Simulation summary

At the LDA+U level, barium titanium oxide (Ba3TiO5) (I4/mcm, no. 140) shows a volume of 17 Å³/atom.
At the PBEsol level, a sheet of WMoS4 (+3% uniaxial strain in its plane, at right angles to a shortest lattice vector) shows an energy difference ΔE with respect to the unstrained lattice of 10.30 meV/atom and an in-plane uniaxial stress (+ tensile, − compressive) of 3.859 N/m.